DFT results

| compound | space group | case | theory | remark | result |
|---|---|---|---|---|---|
| trigonal GaInSb2 | #156 | - | RPBE | - | volume 34.4 A^3/atom |
| Pb3HgS4 | P3m1 | - | r2SCAN meta-GGA | - | formation energy per atom -0.39 eV/atom |
| orthorhombic C3Si2 | #74 | - | rev-vdW-DF2 | doubtful: the k-mesh, or the interpolation on it, may be too coarse | mean density of states in a window of roughly ±0.2 eV centred on EF 0.249 states/eV per atom |
| MoP | P-6m2 | at 4.5 GPa | WC | - | in-plane ρλ product 12.36 10⁻¹⁶ Ω m²; ρλ figure of merit for c-axis transport 8.887 10⁻¹⁶ Ω m² |
| Al4AsN3 | Cm | - | DFT (PBEsol) | - | formation energy per atom -0.88 eV/atom |
| trigonal HfO6Zr2 | #164 | under 2 GPa pressure | HSE06@PBE | - | calculated band-gap energy 5.42 eV |
| trigonal C4Si3Ti | #156 | - | MACE-MPA-0 (machine-learned potential) | without LO-TO splitting | highest-frequency Γ mode without LO–TO splitting 845 cm-1 |
| tetragonal AlGa4Ni | #140 | - | DFT (PBE) | - | volume 16.2 A^3/atom |
| tetragonal BaO6PbSn2 | #123 | (001) plane strained biaxially by +1.6%, remaining dimensions unchanged | HSE06@PBE | - | calculated band-gap energy 1.97 eV |
| tetragonal FeMnO6Sr2 | #123 | (100) in-plane biaxial strain of +1.6% | HSEsol | - | calculated band-gap energy 0.00 eV |
| B2 AlIr | - | under 4 GPa pressure | r2SCAN meta-GGA | doubtful | mean density of states in a window of roughly ±0.2 eV centred on EF 0.198 states/eV per atom |
| Ruddlesden-Popper Ba2O4Sn | - | (001) plane strained biaxially by +3%, remaining dimensions unchanged | HSE06@PBE | - | calculated min. direct gap 4.254 eV |
| monoclinic Nb4Si12TiZr | #3 | - | r2SCAN meta-GGA | - | mass density 5.295 g/cc; ⟨dNN⟩ 2.568 angstrom; lattice parameter a 4.808 angstrom; unit cell dimension b 6.625 angstrom; c-axis length 8.346 angstrom; angle between the a and c axes of the conventional cell 90.08 ° |
| tetragonal OPb | - | - | r2SCAN+rVV10 | - | directionally averaged hole effective mass (harmonic mean) 2.168 m_0 |
| WZrTe4 | P-6m2 | - | optB88-vdW | - | formation energy per atom -0.43 eV/atom |
| tetragonal MoO6Te | #87 | - | DFT (PBE) | - | volume 13.4 A^3/atom |
| CdZnS2 | P3m1 | - | DFT (PBE) | - | lattice parameter a 4.008 angstrom; c-axis length 6.630 angstrom; mass density 4.355 g/cc; ⟨dNN⟩ 2.412 angstrom |
| monoclinic Al3Ga2NP4 | #8 | (100) in-plane biaxial strain of -1.5% | PET-OMAD-S (machine-learned potential) | - | volume 17.5 A^3/atom |
| trigonal GaN3ScY | #156 | - | DFT (PBEsol) | - | elastic constant C13 100.3 GPa; elastic constant C33 378.1 GPa; elastic constant C44 79.17 GPa; Poisson's ratio (Hill) 0.319; speed of sound (longitudinal, polycrystalline) 7.180 km s⁻¹; transverse elastic wave velocity in the polycrystal 3.704 km s⁻¹ |
| orthorhombic GdIn4Na7 | #20 | - | PBE+U | - | volume 30.1 A^3/atom |
| Mo6CoAg | Pm-3 | - | r2SCAN+rVV10 | - | net magnetization 0.30 μB per atom |
| SbGa2As3 | P3m1 | - | PET-OMAD-S (machine-learned potential) | - | formation energy per atom -0.05 eV/atom |
| monoclinic GeMgO6Sc2 | #14 | - | DFT (PBEsol) | - | lowest ω_opt(Γ) (< 0 if imaginary) 107.3 cm-1; average ε∞ 4.601; long-wavelength refractive index n∞ averaged over polarisation directions 2.145 |
| Bi2PbSe4 | - | 2D form, +3% in-plane uniaxial strain perpendicular to the shortest lattice vector | r2SCAN meta-GGA | - | ionization potential 6.18 eV |
| orthorhombic MgO4ScY | #39 | under 6 GPa pressure | DFT (PBEsol) | - | calculated band-gap energy 3.58 eV |
| tetragonal Hf2N5Zr3 | #139 | - | DFT (PBEsol) | - | formation energy per atom -1.97 eV/atom |
| orthorhombic Cd3MgS4 | #38 | uniaxial strain ∥ [001]: -4.5% | HSEsol | - | calculated min. direct gap 2.310 eV |
| monoclinic GeIn2O7Si | #8 | (001) in-plane biaxial strain of -2% | PBE+rVV10L | - | calculated band-gap energy 2.52 eV |
| In2PAs | P-4m2 | - | PET-OMAD-S (machine-learned potential) | - | bulk modulus B 59 GPa |
| trigonal Al10TaW | #149 | - | PET-OMat-S (machine-learned potential) | - | formation energy per atom -0.16 eV/atom |
| orthorhombic Fe2Ge3Si | #42 | - | PET-OMat-S (machine-learned potential) | - | formation energy per atom -0.08 eV/atom |
| orthorhombic N4SiZr2 | #74 | - | DFT (PBEsol) | - | electron effective mass m* 0.36 m_0 |